crystal & system & theory & remark & result \\
\hline
hydroxylated monoclinic ZrO$_2$($\bar{1}$11), with 4.5 bridging OH per nm², after replacing 0.8 OH per nm² by Cl & reaction OH(surface) + HCl(g) → Cl(surface) + H2O(g), cell area 1.33 nm² & RPBE//r2SCAN+rVV10 & not checked against measurements & mean reaction energy (from zero up to this coverage) -0.55 eV \\
Si(100)-(2×1), with one OH and one H on each dimer, and every OH on the same side of the row, after replacing 2.5 OH per nm² by F & reaction OH(surface) + HF(g) → F(surface) + H2O(g), 1.18 nm² cell & HSE06//r2SCAN+rVV10 & r2SCAN+rVV10 missed its lab check on metals & mean reaction energy (from zero up to this coverage) -0.36 eV; mean reaction energy (from 1.7 per nm² up to this coverage) -0.35 eV \\
F-adsorbed W(110) (θ = 21.2 F/nm², initially adsorbate-free surface) & reaction HF(g) → F(surface) + 1/2 H2(g), cell area 0.85 nm² & r2SCAN+rVV10 & this method missed its lab check; a rebuilt layer, which a real surface needn't reach & mean reaction energy (from zero up to this coverage) -1.08 eV \\
initially bare (110)-oriented rutile TiO$_2$ after replacement of 1.7 × 10¹⁴ O atoms/cm² with 2 Cl per atom removed & reaction O(surface) + 2 HCl(g) → 2 Cl(surface) + H2O(g), cell area 1.15 nm² & r2SCAN+rVV10 & not checked against measurements; a rebuilt layer, which a real surface needn't reach; sensitive to the slab's thickness & mean reaction energy (from zero up to this coverage) -1.27 eV; mean reaction energy (from 0.9 per nm² up to this coverage) -1.20 eV \\
initially bare wurtzite ZnO(10$\bar{1}$0) with 3.0 O/nm² each replaced by 2 Br & reaction O(surface) + 2 HBr(g) → 2 Br(surface) + H2O(g), cell area 1.34 nm² & r2SCAN+rVV10 & not checked against measurements; a rebuilt layer, which a real surface needn't reach & mean reaction energy (from zero up to this coverage) -2.79 eV; mean reaction energy (from 1.5 per nm² up to this coverage) -2.78 eV \\
H-adsorbed Al(111) (θ = 7.3 H/nm², initially adsorbate-free surface) & reaction 1/2 H2(g) → H(surface), cell area 0.83 nm² & rev-vdW-DF2//r2SCAN+rVV10 & r2SCAN+rVV10 missed its lab check; a rebuilt layer, which a real surface needn't reach & mean reaction energy (from zero up to this coverage) 0.08 eV; mean reaction energy (from 4.8 per nm² up to this coverage) -0.05 eV \\
rearranged form of amorphous Si3N4 with NH2 and NH, after replacing 0.9 NH2 per nm² by Cl & reaction NH2(surface) + 1/2 Cl2(g) → Cl(surface) + 1/2 N2(g) + H2(g), 1.16 nm² cell & HSE06//r2SCAN+rVV10 & not checked against measurements; its edge-sharing tetrahedra may be unusually reactive; one patch of a glass that a learned potential made & mean reaction energy (from zero up to this coverage) -0.43 eV \\
initially bare InP(110) surface at HBr coverage of 6.1 nm⁻² & reaction HBr(g) → HBr(surface, split or whole), cell area 1.47 nm² & RPA@PBEsol//r2SCAN+rVV10 & r2SCAN+rVV10 missed its lab check on metals; a rebuilt layer, which a real surface needn't reach & mean reaction energy (from zero up to this coverage) -1.33 eV \\
initially bare α-MoO3(010), after replacing 1.5 O per nm² by 2 F each & reaction O(surface) + 2 HF(g) → 2 F(surface) + H2O(g), 1.29 nm² cell & RPA@PBEsol//r2SCAN+rVV10 & not checked against measurements; the slab may be too thin & mean reaction energy (from zero up to this coverage) 0.17 eV \\
OH/H$_2$O-terminated GaN(0001) (3:1, one ligand on every top Ga) after HCl adsorption at 1.9 nm⁻² & reaction HCl(g) → HCl(surface, split or whole), cell area 1.05 nm² & RPBE//r2SCAN+rVV10 & not checked against measurements; a rebuilt layer, which a real surface needn't reach; the polar slab has an unscreened field; the starting surface has a lower form & mean reaction energy (from zero up to this coverage) -0.81 eV; mean reaction energy (from 1.0 per nm² up to this coverage) -0.86 eV \\
initially bare bixbyite In2O3(111), after adsorbing 4.5 H per nm² & reaction H(g) → H(surface), 1.78 nm² cell & rev-vdW-DF2//r2SCAN+rVV10 & not checked against measurements; a rebuilt layer, which a real surface needn't reach; electrons probably enter the slab's conduction band, so it's sensitive to the cell and method & mean reaction energy (from zero up to this coverage) -2.80 eV \\
initially bare monoclinic HfO$_2$ ($\bar{1}$11) surface after exchanging 6.9 O nm⁻² for 2 F apiece & reaction O(surface) + F2(g) → 2 F(surface) + 1/2 O2(g), cell area 1.31 nm² & RPBE//r2SCAN+rVV10 & not checked against measurements & mean reaction energy (from zero up to this coverage) -4.38 eV \\
initially bare amorphous InGaZnO4, after adsorbing 6.9 H per nm² & reaction 1/2 H2(g) → H(surface), 1.16 nm² cell & RPBE//r2SCAN+rVV10 & not checked against measurements; a rebuilt layer, which a real surface needn't reach; one patch of a glass that a learned potential made & mean reaction energy (from zero up to this coverage) -0.41 eV; mean reaction energy (from 5.2 per nm² up to this coverage) -0.41 eV \\
initially bare Ir(111), after adsorbing 1.3 S per nm² & reaction S(g) → S(surface), 0.76 nm² cell & rev-vdW-DF2//r2SCAN+rVV10 & r2SCAN+rVV10 missed its lab check & mean reaction energy (from zero up to this coverage) -5.57 eV \\
Cl-adsorbed Cu(110) (θ = 5.6 Cl/nm², initially adsorbate-free surface) & reaction 1/2 Cl2(g) → Cl(surface), cell area 0.72 nm² & rev-vdW-DF2//r2SCAN+rVV10 & r2SCAN+rVV10 missed its lab check & mean reaction energy (from zero up to this coverage) -2.23 eV; mean reaction energy (from 2.8 per nm² up to this coverage) -2.25 eV \\
initially bare rutile SnO2(110), after replacing 4.7 O per nm² by 2 Cl each & reaction O(surface) + 2 HCl(g) → 2 Cl(surface) + H2O(g), 1.29 nm² cell & RPBE//r2SCAN+rVV10 & not checked against measurements; sensitive to the slab's thickness & mean reaction energy (from zero up to this coverage) -0.72 eV; mean reaction energy (from 3.1 per nm² up to this coverage) 0.07 eV \\
rearranged configuration of a-SiO$_2$ with surface OH after HF adsorption at 5.5 molecules/nm² & reaction HF(g) → HF(surface, split or whole), cell area 1.45 nm² & RPBE//r2SCAN+rVV10 & not checked against measurements; a rebuilt layer, which a real surface needn't reach; one patch of a glass that a learned potential made & mean reaction energy (from zero up to this coverage) -0.56 eV; mean reaction energy (from 4.1 per nm² up to this coverage) -0.13 eV \\
AlN(10-10), with one F on each top Al and one H on each top N, after replacing 1.1 N per nm² by 3 F each & reaction N(surface) + 3 HF(g) → 3 F(surface) + NH3(g), cell area 0.93 nm² & HSE06//r2SCAN+rVV10 & not checked against measurements; a rebuilt layer, which a real surface needn't reach & mean reaction energy (from zero up to this coverage) -2.01 eV \\
(0001)-oriented α-phase Al$_2$O$_3$ (initially adsorbate-free) with 2 Br substituted per O removed, at 2.9 O removed per nm² & reaction O(surface) + 2 HBr(g) → 2 Br(surface) + H2O(g), cell area 1.37 nm² & rev-vdW-DF2//r2SCAN+rVV10 & not checked against measurements; a rebuilt layer, which a real surface needn't reach & mean reaction energy (from zero up to this coverage) -1.54 eV; mean reaction energy (from 0.7 per nm² up to this coverage) -1.50 eV \\
Si$_{0.5}$Ge$_{0.5}$(100)-(2×1) with one Cl per dimer atom, after F substitution of 1.6 Cl per nm² & reaction Cl(surface) + 1/2 F2(g) → F(surface) + 1/2 Cl2(g), cell area 1.23 nm² & r2SCAN+rVV10 & this method missed its lab check on metals; one random arrangement of the alloy & mean reaction energy (from zero up to this coverage) -2.02 eV \\
Br-adsorbed Mo(110) (θ = 4.8 Br/nm², initially adsorbate-free surface) & reaction Br(g) → Br(surface), cell area 0.84 nm² & r2SCAN+rVV10 & this method missed its lab check & mean reaction energy (from zero up to this coverage) -4.24 eV \\
rearranged form of bare C54-TiSi2(001), after adsorbing 7.7 Cl per nm² & reaction Cl(g) → Cl(surface), cell area 1.57 nm² & RPBE//r2SCAN+rVV10 & not checked against measurements; a rebuilt layer, which a real surface needn't reach & mean reaction energy (from zero up to this coverage) -3.18 eV \\
rearranged form of bare β-Ga2O3(010), after replacing 10.2 O per nm² by 2 F each & reaction O(surface) + 2 HF(g) → 2 F(surface) + H2O(g), 1.37 nm² cell & HSE06//r2SCAN+rVV10 & not checked against measurements; a rebuilt layer, which a real surface needn't reach & mean reaction energy (from zero up to this coverage) -1.43 eV; mean reaction energy (from 7.3 per nm² up to this coverage) -0.77 eV \\
initially bare RuO2(110), after replacing 7.7 O per nm² by 2 Cl each & reaction O(surface) + Cl2(g) → 2 Cl(surface) + 1/2 O2(g), 1.18 nm² cell & rev-vdW-DF2//r2SCAN+rVV10 & not checked against measurements; a rebuilt layer, which a real surface needn't reach; its electronic state is in doubt & mean reaction energy (from zero up to this coverage) -0.37 eV \\
F-adsorbed NiAl(110) (θ = 13.0 F/nm², initially adsorbate-free surface) & reaction HF(g) → F(surface) + 1/2 H2(g), cell area 0.92 nm² & r2SCAN+rVV10 & this method missed its lab check; a rebuilt layer, which a real surface needn't reach & mean reaction energy (from zero up to this coverage) -1.66 eV \\